| Formula | Symmetry | Case | Theory | Theoretical band gap [eV] |
|---|---|---|---|---|
| tetragonal LaOCl | P4/nmm | - | RPBE | 4.27 |
| trigonal SnSi5 (11-20) surface | P3m1 | 4.0 Å film, hydrogen-capped | PBEsol | 1.98 |